Al (space group Fm-3m) by PBEsol => average distance an electron travels between collisions at 300 K 23.11 nm
AlB2-type magnesium diboride (space group P6/mmm) by PBEsol => average distance an electron travels between collisions at 300 K 19.69 nm
rock-salt scandium monosulfide (space group Fm-3m), at 2 GPa by PBEsol => average distance an electron travels between collisions at 300 K 3.521 nm
rock-salt lutetium monosulfide (space group Fm-3m) by PBEsol => average distance an electron travels between collisions at 300 K 4.479 nm
fcc Ir (space group Fm-3m) by r2SCAN => average distance an electron travels between collisions at 300 K 8.513 nm
Mo$_2$NbTi (space group Fm-3m) by r2SCAN => average distance an electron travels between collisions at 300 K 4.436 nm
TiSi (titanium monosilicide) (space group Fm-3m) by PBEsol => average distance an electron travels between collisions at 300 K 8.238 nm
body-centered cubic vanadium, (110)-plane biaxial strain: +0.75% by PBEsol => average distance an electron travels between collisions at 300 K 1.598 nm